First-principles data

| crystal | system | functional | remark | initial-state O 1s binding-energy shift (relative to its element's mean in the defect-free film) [eV] | initial-state O 1s binding-energy shift (relative to the same atom without the defect) [eV] |
|---|---|---|---|---|---|
| amorphous Ga-Zn oxide (Ga:Zn = 5:1) | O atom (bonded to 2 Ga and 1 Zn; 2.65 Å from the defect) at an O vacancy holding two H (charge +2; as one H on metal and a hydroxyl; the missing O was bonded to 2 Ga and 1 Zn; nearest metals Ga at 1.8 Å, Ga at 2.1 Å, Zn at 2.5 Å, Ga at 2.9 Å and Ga at 3.1 Å) | DFT-r2SCAN | not checked against measurements; a learned potential made the glass; without the cell's charged background, about 0.2 eV higher per unit of positive charge; with the core hole its sign may differ | 0.00 | 0.16 |
| amorphous In-Ga oxide (In:Ga = 3:1) | O atom (bonded to 3 In and 1 Ga; 3.12 Å from the defect) at interstitial H (charge +1; as a hydroxyl; nearest metals Ga at 2.2 Å, In at 2.6 Å, In at 3.0 Å, Ga at 3.1 Å and In at 3.2 Å) | DFT-r2SCAN | not checked against measurements; a learned potential made the glass; without the cell's charged background, about 0.2 eV higher per unit of positive charge; with the core hole its sign may differ | 0.47 | 0.48 |
| amorphous In-Zn oxide (In:Zn = 1:5) | O atom (bonded to 1 In and 3 Zn; 2.54 Å from the defect) at an O vacancy holding one H (charge +1; as H on metal; the missing O was bonded to 1 In and 3 Zn; nearest metals Zn at 2.1 Å, Zn at 2.2 Å, Zn at 2.4 Å, In at 2.4 Å and Zn at 3.1 Å) | DFT-r2SCAN | not checked against measurements; a learned potential made the glass; without the cell's charged background, about 0.2 eV higher per unit of positive charge; with the core hole its sign may differ | -0.09 | -0.09 |
| amorphous InZnO_x (In/Zn = 1/3) | O atom (bonded to 1 In and 3 Zn; 3.35 Å from the defect) at interstitial H (charge +1; as a hydroxyl; nearest metals Zn at 2.4 Å, Zn at 2.5 Å, Zn at 2.7 Å, In at 2.8 Å and Zn at 3.0 Å) | DFT-r2SCAN | not checked against measurements; a learned potential made the glass; without the cell's charged background, about 0.2 eV higher per unit of positive charge; with the core hole its sign may differ | 0.11 | 0.16 |
| amorphous Ga-Zn oxide (Ga:Zn = 1:5) | O atom (bonded to 4 Zn; 3.24 Å from the defect) at an O vacancy (charge +2; the missing O was bonded to 1 Ga and 3 Zn; nearest metals Zn at 2.2 Å, Zn at 2.4 Å, Zn at 2.8 Å, Ga at 2.9 Å and Ga at 3.1 Å) | DFT-r2SCAN | not checked against measurements; a learned potential made the glass; includes a lasting rearrangement of the glass; without the cell's charged background, about 0.2 eV higher per unit of positive charge; with the core hole its sign may differ | -0.14 | -0.03 |
| amorphous GaZnO_x (Ga/Zn = 1/1) | O atom (bonded to 2 Ga and 1 Zn; 1.81 Å from the defect) at an O vacancy holding two H (charge +2; as one H on metal and a hydroxyl; the missing O was bonded to 2 Ga and 1 Zn; nearest metals Ga at 1.8 Å, Zn at 2.2 Å, Ga at 2.9 Å, Zn at 3.1 Å and Ga at 3.2 Å) | DFT-r2SCAN | not checked against measurements; a learned potential made the glass; without the cell's charged background, about 0.2 eV higher per unit of positive charge; with the core hole its sign may differ | 0.96 | 0.41 |
| amorphous In-Zn oxide (In:Zn = 2:1) | O atom (bonded to 2 In and 1 Zn; to 3 In and 1 Zn without the defect; 1.90 Å from the defect) at an O vacancy holding one H (charge +1; as H on metal; the missing O was bonded to 3 In and 1 Zn; nearest metals In at 2.3 Å, In at 2.4 Å, In at 2.4 Å, Zn at 2.7 Å and In at 2.9 Å) | DFT-r2SCAN | not checked against measurements; a learned potential made the glass; the structure isn't a minimum in HSE06; includes a lasting rearrangement of the glass; without the cell's charged background, about 0.2 eV higher per unit of positive charge; with the core hole its sign may differ | 0.02 | 0.05 |
| amorphous InZnO_x (In/Zn = 1/1) | O atom (bonded to 2 In and 2 Zn; 3.01 Å from the defect) at an O vacancy with one H 2.3 Å away (charge -1; as H on metal; the missing O was bonded to 1 In and 3 Zn; the metals nearest to the vacant site are In at 1.9 Å, Zn at 2.0 Å, Zn at 2.2 Å, Zn at 2.2 Å and In at 3.0 Å) | DFT-r2SCAN | not checked against measurements; a learned potential made the glass; it may ionize in a larger cell; metals trap two of the electrons, and in HSE06 such forms are almost never as stable as charge +1; without the cell's charged background, about 0.2 eV higher per unit of positive charge; with the core hole its sign may differ | -0.01 | -0.08 |
| a-In–Ga–Zn–O with cation ratio In:Ga:Zn = 5:1:3 | O atom (bonded to 3 In and 1 Zn; 3.80 Å from the defect) at an O vacancy with one H 3.7 Å away (charge +1; as H on metal; the missing O was bonded to 3 In and 1 Zn; the metals nearest to the vacant site are Zn at 1.6 Å, In at 2.1 Å, In at 2.6 Å, Zn at 3.0 Å and In at 3.0 Å) | DFT-r2SCAN | not checked against measurements; a learned potential made the glass; without the cell's charged background, about 0.2 eV higher per unit of positive charge; with the core hole its sign may differ | -0.32 | -0.17 |
| amorphous GaZnO_x (Ga/Zn = 2/1) | O atom (bonded to 2 Ga and 1 Zn; 3.80 Å from the defect) at an O vacancy (charge +2; the missing O was bonded to 2 Ga and 1 Zn; nearest metals Zn at 1.7 Å, Ga at 2.2 Å, Ga at 2.6 Å, Ga at 3.1 Å and Zn at 3.1 Å) | DFT-r2SCAN | not checked against measurements; a learned potential made the glass; includes a lasting rearrangement of the glass; without the cell's charged background, about 0.2 eV higher per unit of positive charge; with the core hole its sign may differ | -0.14 | -0.48 |
| In₂O₃ with an amorphous structure | O atom (bonded to 4 In; 3.44 Å from the defect) at an O vacancy holding two H (charge 0; as two H on metals; the missing O was bonded to 3 In; nearest metals In at 2.2 Å, In at 2.3 Å, In at 2.4 Å, In at 3.2 Å and In at 3.2 Å) | DFT-r2SCAN | not checked against measurements; a learned potential made the glass; with the core hole its sign may differ | -0.10 | 0.14 |
| a-In–Ga–Zn–O with cation ratio In:Ga:Zn = 5:1:6 | O atom (bonded to 4 In; 2.47 Å from the defect) at interstitial H (charge +1; as a hydroxyl; nearest metals In at 2.4 Å, Zn at 2.5 Å, In at 2.6 Å, In at 2.7 Å and In at 3.0 Å) | DFT-r2SCAN | not checked against measurements; a learned potential made the glass; without the cell's charged background, about 0.2 eV higher per unit of positive charge; with the core hole its sign may differ | 0.28 | 0.07 |